tetragonal CS2 in P42/mnm, +1.5% isotropic strain within the (001) plane | LDA (remark: doubtful) | orientationally averaged effective hole mass (harmonic average): 1.086 m0
trigonal PbTa2O6 in P-31m | r2SCAN | orientationally averaged effective hole mass (harmonic average): 0.660 m0
C2F3N in P21/c, at 1.5 GPa | rVV10 (remark: doubtful) | orientationally averaged effective hole mass (harmonic average): 4.870 m0
KO in Cmce, +1.5% uniaxial strain along [100], other dimensions held | r2SCAN | orientationally averaged effective hole mass (harmonic average): 4.056 m0 | strain energy per atom: 0.650 meV per atom | stress along the uniaxial loading direction (positive for tension): 1.039 GPa